Calculated properties

| Compound | Symmetry | System | Method | Remark | Harmonic mean of the directional hole effective masses [m_e] |
|---|---|---|---|---|---|
| AlGa<sub>2</sub>O<sub>6</sub>Sc | Cm | +1.5% biaxial strain in the (100) plane | PBE | doubtful | 2.451 |